We ran r²SCAN on NbNi9In2 (space group P4/mmm) and found that its Curie transition temperature is 38 K, its mean-field transition temperature TMF is 59 K, its Curie–Weiss temperature is 56 K and its bandwidth of the spin-wave dispersion is 269 meV.

We ran r²SCAN on CaPd7Sb2 (space group I4/mmm) and found that its g(EF) is 0.34 per eV per atom.

When Np2Co2In (space group P4/mbm) is calculated with r²SCAN, the average atomic basin volume of neptunium from Bader analysis is 20.8 Å^3, the average atomic basin volume of cobalt from Bader analysis is 16.3 Å^3 and the average atomic basin volume of indium from Bader analysis is 22.6 Å^3.

When SbNS2F6 (space group C2/m) is calculated with r2SCAN+rVV10, the minimum N–S interatomic distance is 1.49 Å and the minimum Sb–F interatomic distance is 1.89 Å.

When Rb2Hg(CO3)2 (space group C2/m) is calculated with r²SCAN, the minimum C–O interatomic distance is 1.26 Å, the minimum Hg–O interatomic distance is 2.27 Å and the minimum Rb–O interatomic distance is 2.84 Å.

When BaSr3In3 (space group R-3m) is calculated with r²SCAN (remark: metallic, and in good metals electrons carry most of the heat), the B/G ratio is 1.67, the speed of sound (longitudinal) is 3.13 km s⁻¹, the transverse sound velocity is 1.81 km s⁻¹, the vm is 2.01 km s⁻¹, the Debye temperature TD is 176 K and the theoretical minimum κL is 0.32 W/(m K).

We ran r²SCAN on ScZnSn2 (space group P4/mmm) and found that its g(EF) is 0.43 per eV per atom.

We ran r2SCAN+rVV10 on La3SiN (space group Pnma) and found that its g(EF) is 0.83 per eV per atom.

We ran r²SCAN on NiIrPt (space group P4/nmm) and found that its magnitude of the Ni spin magnetic moment with spin-orbit coupling is 0.72 μ_B and its magnitude of the Ir spin magnetic moment with spin-orbit coupling is 0.27 μ_B.

We ran r²SCAN on Ti2Nb3Sn2 (space group C2/m) and found that its (ρλ)_max (worst transport axis) is 24.9 ×10⁻¹⁶ Ω m².

We ran r2SCAN+U shifted to the HSE06 gap on YMnGaO5 (space group Pbam) and found that its direct-transition absorption onset at α = 1 × 10⁴ cm⁻¹ is 3.77 eV, its computed absorption threshold measured from the band-gap energy is 0.39 eV, its direct-transition absorption onset at α = 10 × 10⁴ cm⁻¹ is 4.16 eV, its optical absorption coefficient for vertical transitions at a wavelength of 589 nm is 0.00 per μm and its theoretical maximum power conversion efficiency of a 0.5 μm thick solar cell from direct absorption is 0.3 %.

We ran r2SCAN+rVV10 on SrLa2SbN (space group P4/mmm) and found that its bare intraband plasma frequency ħω_p is 4.39 eV, its energy of the lowest plasmon mode is 10.86 eV, its solar absorptance of an opaque sample is 53 %, its visible light transmittance of a 10 nm film is 78 %, its hyperbolic bandwidth is 0.00 eV and its average interband contribution to Im(ε) in the 800–2500 nm range is 13.

When tin-119 Mössbauer spectra of Hf2NiSn (space group P21/m) is calculated with r²SCAN, the isomeric shift of Sn referred to CaSnO3 or SnO2 is 1.67 mm/s, the ΔEQ(Sn) is -0.68 mm/s, the main component Vzz of the EFG tensor at Sn is 7.98 ×10²¹ V/m² and the η of the EFG at Sn is 0.43.

We ran r²SCAN on Sc2RhPd (space group Fm-3m) and found that its Drude plasma frequency is 5.85 eV, its r.m.s. Fermi speed is 6.48 ×10⁵ m/s and its ρ0 × λ is 9.66 ×10⁻¹⁶ Ω m².

We ran r²SCAN on Sc5AuZn4 (space group P4/mmm) and found that its average atomic basin volume of scandium from Bader analysis is 12.0 Å^3, its average atomic basin volume of gold from Bader analysis is 28.4 Å^3 and its average atomic basin volume of zinc from Bader analysis is 24.5 Å^3.

When SrMg4Ir (space group Pmma) is calculated with r²SCAN, the absorption cross section per unit volume of a small sphere in water from 400 to 700 nm is 26 μm²/μm³ and the absorption cross section per unit volume of a small sphere in water from 700 to 1350 nm is 5.2 μm²/μm³.